Simulation summary

## Hf2MoPd in P4/mmm, (110) surface, 4.7 Å film
vdW-DF-cx results
remark: doubtful: it includes the strain energy of another functional's geometry
surface energy: 2.39 J/m²

## CrLiSe2 in P-3m1, (11-20) surface, d_slab = 10.9 Å
LDA+U results
remark: doubtful: it includes the strain energy of another functional's geometry
surface energy: 0.95 J/m²

## Sc3Te2S2 in C2/m, (110) surface, 10.7 Å film
r2SCAN+SOC results
remark: doubtful: it includes the strain energy of another functional's geometry
surface energy: 0.65 J/m²

## Li2CN2 in I4/mmm, (100) surface, 3.7 Å film
PET-OMAD-S (machine-learned potential) results
surface energy: 0.37 J/m²

## Al2AuMg8 in Immm, (001) surface, d_slab = 7.1 Å
DFT (r2SCAN) results
surface energy: 0.82 J/m²

## ZnCaBa in I4mm, (110) surface, d_slab = 13.6 Å
optB86b-vdW results
remark: doubtful: it includes the strain energy of another functional's geometry
surface energy: 0.54 J/m²

## Cu7Ag2 in R-3, (11-20) surface, d_slab = 4.6 Å
DFT (r2SCAN) results
surface energy: 1.43 J/m²

## ZnSrBaP2 in Cmc2_1, (100) surface, d_slab = 8.5 Å
DFT-LDA results
remark: doubtful: it includes the strain energy of another functional's geometry
surface energy: 1.03 J/m²